Simulation summary

We ran r²SCAN on the nearest metal to an H on metal at an O vacancy holding one H (charge -1; with two electrons trapped on metals) in a-InGaZnO (In:Ga:Zn = 2:1:2) (remark: such values missed their lab check; a learned potential made the glass; some sites may ionize in a larger cell; most sites are probably less stable than at charge +1) and found that its mean absolute ⁶⁷Zn NQCC (C_Q) across 7 sites where that atom is Zn is 24.2 MHz, its ⁶⁷Zn C_Q magnitude (min of 7 Zn sites) is 7.8 MHz, its max abs(C_Q) of ⁶⁷Zn over 7 sites where the atom is Zn is 31.6 MHz and its site-to-site variation in the absolute ⁶⁷Zn quadrupole coupling constant C_Q (1σ, 7 zinc sites) is 9.4 MHz.
We ran LAK on r2SCAN geometries on the metal atom (of those within 4 Å) whose 1s level changes most at interstitial H (charge +1) in amorphous GaZnO_x (Ga/Zn = 1/5) (remark: such values missed their lab check; a learned potential made the glass; some sites include a lasting rearrangement of the glass) and found that its mean absolute ⁶⁷Zn NQCC (C_Q) across 22 sites where that atom is Zn is 25.4 MHz, its ⁶⁷Zn C_Q magnitude (min of 22 Zn sites) is 12.6 MHz, its max abs(C_Q) of ⁶⁷Zn over 22 sites where the atom is Zn is 50.6 MHz, its site-to-site variation in the absolute ⁶⁷Zn quadrupole coupling constant C_Q (1σ, 22 zinc sites) is 9.2 MHz, its mean absolute ⁷¹Ga quadrupolar coupling constant C_Q over 6 sites where that atom is Ga is 18.0 MHz and its ⁷¹Ga nuclear quadrupole coupling constant C_Q (smallest absolute value, 6 sites with Ga in that position) is 14.1 MHz.
We ran r²SCAN on the metal atom (of those within 4 Å) whose 1s level changes most at an O vacancy (charge +2) in a-InGaZnO (In:Ga:Zn = 4:1:1) (remark: such values missed their lab check; a learned potential made the glass; some sites include a lasting rearrangement of the glass) and found that its mean absolute ⁶⁷Zn NQCC (C_Q) across 7 sites where that atom is Zn is 32.5 MHz, its ⁶⁷Zn C_Q magnitude (min of 7 Zn sites) is 17.2 MHz, its max abs(C_Q) of ⁶⁷Zn over 7 sites where the atom is Zn is 52.3 MHz and its site-to-site variation in the absolute ⁶⁷Zn quadrupole coupling constant C_Q (1σ, 7 zinc sites) is 14.0 MHz.
When the nearest metal to an H on metal at interstitial H (charge -1) in a-InGaZnO (In:Ga:Zn = 5:1:3) is calculated with LAK on r2SCAN geometries (remark: such values missed their lab check; a learned potential made the glass; some sites include a lasting rearrangement of the glass; most sites probably have a lower form), the mean absolute ⁶⁷Zn NQCC (C_Q) across 11 sites where that atom is Zn is 18.5 MHz, the ⁶⁷Zn C_Q magnitude (min of 11 Zn sites) is 8.5 MHz, the max abs(C_Q) of ⁶⁷Zn over 11 sites where the atom is Zn is 33.2 MHz, the site-to-site variation in the absolute ⁶⁷Zn quadrupole coupling constant C_Q (1σ, 11 zinc sites) is 6.9 MHz, the size of the quadrupole coupling C_Q of ⁶⁷Zn, mean over the 4 sites where it's bonded to 3 O and 1 H is 16.4 MHz and the size of the quadrupole coupling C_Q of ⁶⁷Zn, mean over the 7 sites where it's bonded to 4 O and 1 H is 19.7 MHz.
We ran LAK on r2SCAN geometries on the nearest metal to an H on metal at an O vacancy holding one H (charge -1; with two electrons trapped on metals) in low-density a-InGaZnO4 (ρ = 5.24 g/cm³) (remark: such values missed their lab check; a learned potential made the glass; some sites may ionize in a larger cell; most sites are probably less stable than at charge +1) and found that its mean absolute ⁶⁷Zn NQCC (C_Q) across 12 sites where that atom is Zn is 26.0 MHz, its ⁶⁷Zn C_Q magnitude (min of 12 Zn sites) is 13.7 MHz, its max abs(C_Q) of ⁶⁷Zn over 12 sites where the atom is Zn is 52.3 MHz, its site-to-site variation in the absolute ⁶⁷Zn quadrupole coupling constant C_Q (1σ, 12 zinc sites) is 11.5 MHz, its size of the quadrupole coupling C_Q of ⁶⁷Zn, mean over the 3 sites where it's bonded to 2 O and 1 H is 31.0 MHz and its size of the quadrupole coupling C_Q of ⁶⁷Zn, mean over the 9 sites where it's bonded to 3 O and 1 H is 24.4 MHz.
When a metal with a share of the trapped electrons at an O vacancy (charge 0) in amorphous InZnO_x (In/Zn = 1/2) is calculated with LAK on r2SCAN geometries (remark: such values missed their lab check; a learned potential made the glass; some sites may ionize in a larger cell; some sites aren't minima in HSE06; some sites include a lasting rearrangement of the glass), the mean absolute ⁶⁷Zn NQCC (C_Q) across 23 sites where that atom is Zn is 24.5 MHz, the ⁶⁷Zn C_Q magnitude (min of 23 Zn sites) is 5.9 MHz, the max abs(C_Q) of ⁶⁷Zn over 23 sites where the atom is Zn is 55.8 MHz, the site-to-site variation in the absolute ⁶⁷Zn quadrupole coupling constant C_Q (1σ, 23 zinc sites) is 14.4 MHz, the site-averaged ⁶⁷Zn quadrupolar coupling magnitude abs(C_Q) over 3 sites bonded to 2 O is 42.2 MHz and the site-averaged ⁶⁷Zn quadrupolar coupling magnitude abs(C_Q) over 19 sites bonded to 3 O is 21.2 MHz.
We ran HSE06 on r2SCAN geometries on a metal with a share of the trapped electrons at an O vacancy (charge 0) in a-InGaZnO (In:Ga:Zn = 3:2:1) (remark: such values missed their lab check; a learned potential made the glass) and found that its mean absolute ⁶⁷Zn NQCC (C_Q) across 5 sites where that atom is Zn is 21.4 MHz, its ⁶⁷Zn C_Q magnitude (min of 5 Zn sites) is 11.5 MHz, its max abs(C_Q) of ⁶⁷Zn over 5 sites where the atom is Zn is 28.3 MHz and its site-to-site variation in the absolute ⁶⁷Zn quadrupole coupling constant C_Q (1σ, 5 zinc sites) is 6.4 MHz.
We ran HSE06 on r2SCAN geometries on the metal atom (of those within 4 Å) whose 1s level changes most at an O vacancy (charge +2) in amorphous In-Zn oxide (In:Zn = 1:5) (remark: such values missed their lab check; a learned potential made the glass; some sites aren't minima in HSE06; some sites include a lasting rearrangement of the glass) and found that its mean absolute ⁶⁷Zn NQCC (C_Q) across 24 sites where that atom is Zn is 44.7 MHz, its ⁶⁷Zn C_Q magnitude (min of 24 Zn sites) is 12.3 MHz, its max abs(C_Q) of ⁶⁷Zn over 24 sites where the atom is Zn is 59.4 MHz, its site-to-site variation in the absolute ⁶⁷Zn quadrupole coupling constant C_Q (1σ, 24 zinc sites) is 14.5 MHz, its site-averaged ⁶⁷Zn quadrupolar coupling magnitude abs(C_Q) over 16 sites bonded to 3 O is 53.4 MHz and its site-averaged ⁶⁷Zn quadrupolar coupling magnitude abs(C_Q) over 8 sites bonded to 4 O is 27.3 MHz.
We ran LAK on r2SCAN geometries on a metal with a share of the trapped electrons at interstitial H (charge -1; with two electrons trapped on metals) in amorphous InZnO_x (In/Zn = 2/1) (remark: such values missed their lab check; a learned potential made the glass; most sites may ionize in a larger cell; some sites aren't minima in HSE06; some sites include a lasting rearrangement of the glass; most sites are probably less stable than at charge +1) and found that its mean absolute ⁶⁷Zn NQCC (C_Q) across 6 sites where that atom is Zn is 21.7 MHz, its ⁶⁷Zn C_Q magnitude (min of 6 Zn sites) is 14.7 MHz, its max abs(C_Q) of ⁶⁷Zn over 6 sites where the atom is Zn is 30.0 MHz and its site-to-site variation in the absolute ⁶⁷Zn quadrupole coupling constant C_Q (1σ, 6 zinc sites) is 6.6 MHz.
When a metal with a share of the trapped electrons at an O vacancy holding one H (charge -1; with two electrons trapped on metals) in amorphous In-Zn oxide (In:Zn = 1:3) is calculated with HSE06 on r2SCAN geometries (remark: such values missed their lab check; a learned potential made the glass; most sites may ionize in a larger cell; some sites aren't minima in HSE06; some sites include a lasting rearrangement of the glass; most sites are probably less stable than at charge +1), the mean absolute ⁶⁷Zn NQCC (C_Q) across 25 sites where that atom is Zn is 27.9 MHz, the ⁶⁷Zn C_Q magnitude (min of 25 Zn sites) is 12.1 MHz, the max abs(C_Q) of ⁶⁷Zn over 25 sites where the atom is Zn is 45.7 MHz, the site-to-site variation in the absolute ⁶⁷Zn quadrupole coupling constant C_Q (1σ, 25 zinc sites) is 10.6 MHz, the site-averaged ⁶⁷Zn quadrupolar coupling magnitude abs(C_Q) over 7 sites bonded to 2 O is 41.5 MHz and the size of the quadrupole coupling C_Q of ⁶⁷Zn, mean over the 3 sites where it's bonded to 2 O and 1 H is 23.9 MHz.